First-principles data

According to MACE-MPA-0 (machine-learned potential), monoclinic Ga3PAs2 in Cm (uniaxial strain ∥ [010]: +2%) has an E_strained − E_unstrained of 2.808 meV per atom and an axial stress under uniaxial loading (tensile positive) of 1.958 GPa.
At the GGA-PBEsol level, tetragonal BaPbHf2O6 in P4/mmm ((001)-plane biaxial strain: -3%) shows a half-trace of the in-plane stress tensor (compression negative) of -14.10 GPa.